Simulation summary

When a free-standing (111) film of 4 cation layers cut from polar orthorhombic (Pca21) Hf0.5Zr0.5O2 (polar axis c, Hf and Zr in alternate planes, with 1 × (OH⁻ added on the positive face and H⁺ added on the negative face) per 45 Å² cell) is calculated with r2SCAN+rVV10 (remark: not checked against measurements; sensitive to the arrangement of H), the vacuum level (VL) offset of the +P face with respect to the −P face is 0.47 eV and the change in ionization potential relative to the bare film (from the bulk VBM, averaged over both surfaces) is -0.56 eV. We ran HSE06 on r2SCAN+rVV10 geometries on a free-standing (101) film of 8 cation layers cut from polar orthorhombic (Pca21) HfO2 (polar axis c, with 2 × (F⁻ added on the positive face and O replaced by F on the negative face) per 36 Å² cell) (remark: not checked against measurements; it may have no barrier to the lower form; only metastable) and found that its vacuum level (VL) offset of the +P face with respect to the −P face is 0.57 eV and its change in ionization potential relative to the bare film (from the bulk VBM, averaged over both surfaces) is 0.39 eV. We ran PBEsol on r2SCAN+rVV10 geometries on a freestanding ZrO2 membrane with (001) faces and 6 cation layers, derived from the polar oIII polymorph (Pca2_1) (polar direction c, 27 Å² surface cell with 1 H⁺ attached to the negative face and 1 Cl⁻ to the positive face) (remark: not checked against measurements; sensitive to the arrangement of H) and found that its vacuum level (VL) offset of the +P face with respect to the −P face is 0.31 eV.